First-principles data

Crystal, Space group, Functional, Calculated band gap [eV]
orthorhombic ClO₄Rb, -, HSE06, 8.00
Al₃B₆Fe₂₀, Fm3̄m, r2SCAN, 0.00
TiO, Fm-3m, r2SCAN, 0.00
Cu₂NiO₃, I4/mmm, r2SCAN, 0.00